Fe2Co3Au3 (space group P-4m2) | RPBE | density of states within about 0.2 eV of the Fermi level 0.800 states/eV per atom | spin polarisation near the Fermi level -63.18 % | largest spin moment on one atom 2.964 μB